Computed values

* NbSi7N8O4 (P1), middle one of the dopant pairs: LDA net spin magnetisation per cell 2 μ_B, largest atomic spin magnetic moment 0.752 μ_B
* SrLi2AsH (Cmcm), neutral v_{Sr}, supercell size: 40 atoms: LDA (remark: doubtful) net spin magnetisation per cell 0.096 μ_B
* pseudobrookite-type aluminum titanate, Sb_{Ti}, 1 out of 6: r²SCAN net spin magnetisation per cell 1 μ_B, largest atomic spin magnetic moment 0.150 μ_B
* Al5In2Sb7 (I-4m2), neutral v_{In}, supercell size: 28 atoms: r²SCAN (remark: doubtful) net spin magnetisation per cell 0.906 μ_B
* NbTiK2O6 (P4mm), Bi_{Ti}, 1 out of 4: HSE03 net spin magnetisation per cell 2.999 μ_B, largest atomic spin magnetic moment 0.437 μ_B
* Fr2AgSbCl6 (Fm-3m), neutral Cl interstitial, 30-atom cell: PBEsol (remark: doubtful: the moment doesn't fit the electron count, so bands are partly filled on this k-mesh) net spin magnetisation per cell 0.690 μ_B, largest atomic spin magnetic moment 0.368 μ_B
* Zn2CdS3 (Imm2), neutral v_{Zn}, supercell size: 30 atoms: r²SCAN+D3(BJ)-ATM (remark: doubtful: the moment doesn't fit the electron count, so bands are partly filled on this k-mesh) net spin magnetisation per cell 1.149 μ_B, largest atomic spin magnetic moment 0.204 μ_B
* ZnCdS2 (Cm), neutral v_{Cd} (site 1 of 2), supercell size: 32 atoms: r²SCAN+rVV10 (remark: doubtful: the moment doesn't fit the electron count, so bands are partly filled on this k-mesh) net spin magnetisation per cell 1.785 μ_B, largest atomic spin magnetic moment 0.227 μ_B
* Zn4Cd2MgO7 (Cm), neutral v_{Cd} (site 2 of 2), supercell size: 42 atoms: LDA net spin magnetisation per cell 0.000 μ_B, largest atomic spin magnetic moment 0.000 μ_B
* In3Si3PTe8 (P1), middle one of the dopant pairs: PBEsol+D3(BJ) (remark: doubtful) net spin magnetisation per cell 0.444 μ_B, largest atomic spin magnetic moment 0.025 μ_B
* K2TlInO4 (P2/m), neutral Tl vacancy, 32-atom cell: r²SCAN net spin magnetisation per cell 3 μ_B, largest atomic spin magnetic moment 0.467 μ_B
* OsRb2CsO4 (I-4m2), Rh_{Os}, 1 out of 4: HSE06 net spin magnetisation per cell 5 μ_B, largest atomic spin magnetic moment 1.525 μ_B
* sillimanite (Al2SiO5), vanadium dopant on a silicon site, 1 out of 4: r²SCAN net spin magnetisation per cell 1 μ_B, largest atomic spin magnetic moment 0.758 μ_B
* Sc2BaO4 (I41/amd), Cl_{O}, 1 out of 16: mBEEF net spin magnetisation per cell 0.999 μ_B, largest atomic spin magnetic moment 0.290 μ_B
* MoWS2Te2 (R3m), Cr_{Mo}, 1 out of 4: r²SCAN (remark: doubtful) net spin magnetisation per cell 0.222 μ_B, largest atomic spin magnetic moment 1.931 μ_B
* MnLiPO5 (P-1), neutral v_{Mn} (site 2 of 2), supercell size: 32 atoms: HSE06 (remark: doubtful: a reported test of magnetic order or of stability may not show what is said of it) net spin magnetisation per cell 1 μ_B